DFT results

compound & space group & case & theory & remark & result \\
\hline
monoclinic BaMg$_2$Sb$_2$ & C2/c, monoclinic & selenium incorporated on the antimony sublattice (SeSb), 1-in-16 replacement & PBEsol & - & largest spin moment on one atom 0.053 μB \\
rhombohedral In$_2$Ga$_2$Al$_3$N$_7$ & R3m, rhombohedral & neutral vacant aluminum site (VAl) (site 1 of 3), cell size N$_{atoms}$ = 42 & GW (G0W0@r2SCAN) & doubtful & computed widest gap near the Fermi level 0.533 eV; computed gap between filled and empty levels 0.533 eV \\
orthorhombic La$_2$Au$_3$Cu & Pmm2, orthorhombic & - & optB88-vdW & - & density of states within about 0.4 eV of the Fermi level 0.699 states/eV per atom \\
kesterite Cu$_2$ZnSnS$_4$ & - & zirconium incorporated on the copper sublattice (ZrCu) (site 1 of 2), 1-in-8 replacement & r2SCAN & - & lattice constant a 5.484 Å; lattice constant c 11.04 Å; mean distance from the doped site to its 4 nearest neighbours 2.444 Å; change in volume per atom 4.705 % \\